At the DFT-HSE06 level, Be4Hg2Se3Te5Zn2 (Cm) shows a calculated E_gap of 1.41 eV.